Calculated properties

r²SCANh gives Mo2NbLi3Se4 (#2) an average volume per atom of 18.3 Å³ per atom.

DFT-HSE06 gives Y2CaO4 (#62) a calculated direct band gap of 5.31 eV.

DFT-HSE06 gives V2GaAgO7 (#5) a calculated energy band gap of 3.28 eV.

DFT-r2SCAN predicts that Ir4Ho3Na2Ge10 (#127) has a volumetric mass density of 9.22 g/cm3, an energy relative to the most stable decomposition products of 64 meV atom⁻¹ and a density of states at the Fermi level of 0.27 per eV per atom.

DFT-r2SCAN predicts that Zr4Mg3Si2 (#38) has a maximum local moment m_max of 0.27 μ_B, a net magnetization of 0.00 T, a magnitude of the spin polarisation of the Fermi-level density of states of 0.00 % and an energy gain of the FM state over the most stable alternative spin configuration of -7 meV per magnetic atom.

r²SCAN+rVV10 gives the (110) surface of CuHgZnAlTe4 (I-4) (remark: may be polar) a surface energy γ of 0.49 J/m^2.

DFT-r2SCAN gives WCa3O6 (#148) a modulus of rigidity of 53 GPa and a Young's modulus of 138 GPa.

DFT-r2SCAN predicts that interstitial H in NiCuAl2 (Fm-3m) has a binding energy of a single interstitial H atom of -1.13 eV and a V(host + one H atom) − V(host) of 3.3 Å3.

DFT-r2SCAN gives ZnHg2S3 (#36) a volumetric mass density of 6.59 g/cm3, an energy relative to the most stable decomposition products of 27 meV atom⁻¹ and a cohesive energy of the solid of 2.34 eV/atom.

r²SCAN+rVV10 predicts that the (001) surface of Mg2HfTe4 (P4122) (remark: may be polar) has a surface energy γ of 0.53 J/m^2.

r²SCAN+rVV10 gives MgH2 (#164) a magnetic moment per atom of 0.00 μ_B/atom.

DFT-r2SCAN gives the (201) surface of KBa14GdSc16O40 (Pm) a surface energy γ of 0.83 J/m^2.

DFT-r2SCAN predicts that W6Zn10Mg10ON24Te (#143) has a bulk modulus K of 137 GPa.

DFT-r2SCAN predicts that RhTcV6 (116) (#139) has a surface energy γ of 3.14 J/m^2.

DFT-r2SCAN gives RuSnBi12Y2O24 (#148) a magnetic moment per atom of 0.00 μ_B/atom.

DFT-r2SCAN gives Ta2HfO7 (#15) a volumetric mass density of 8.88 g/cm3, an energy relative to the most stable decomposition products of 11 meV atom⁻¹ and a cohesive energy of the solid of 7.51 eV/atom.

DFT-r2SCAN predicts that CuNaTe (#194) has an ε∞ (r2SCAN) of 7.60.

r²SCAN+rVV10 predicts that ordered Li2PdSn0.5Ge0.5 (#160) has a volumetric mass density of 6.14 g/cm3, an energy relative to the most stable decomposition products of 7 meV atom⁻¹, a cohesive energy of the solid of 3.42 eV/atom and a density of states at the Fermi level of 0.34 per eV per atom.

DFT-r2SCAN predicts that Hf3GeN2 (#194) has a volumetric mass density of 12.68 g/cm3, an energy relative to the most stable decomposition products of 96 meV atom⁻¹, a cohesive energy of the solid of 6.89 eV/atom and a density of states at the Fermi level of 0.28 per eV per atom.

DFT-r2SCAN gives Sn3VMo3SbO16 (Cmm2) (remark: the magnetic order is undecided) a maximum local moment m_max of 1.50 μ_B, a net magnetization of 0.14 T, a magnitude of the spin polarisation of the Fermi-level density of states of 25 % and an energy gain of the FM state over the most stable alternative spin configuration of -22 meV per magnetic atom.

r²SCAN+rVV10 gives PbGa3Te4 (C2/m) a Wulff-shape surface energy Σγ_hkl A_hkl/ΣA_hkl of 0.25 J/m^2, a percentage area of the main crystallographic form in the equilibrium habit of 31 %, a flatness of the equilibrium crystal habit of 1.66, an elongation of the Wulff shape of 2.31, a sphericity Ψ of the equilibrium particle shape of 0.78 and a formation energy at a particle size of 5 nm of -0.320 eV/atom.

DFT-r2SCAN gives TaZrBa2O6 (#225) an average volume per atom of 14.3 Å³ per atom.

DFT-PBEsol gives Heusler TiFe2Si (110) (non-spin-polarized) a surface energy γ of 2.97 J/m^2.

DFT-r2SCAN gives a neutral O monovacancy (VO) in HfSrTeO6 (#149) a total magnetic moment difference (cell with one vacancy minus perfect cell) of 0.00 μ_B.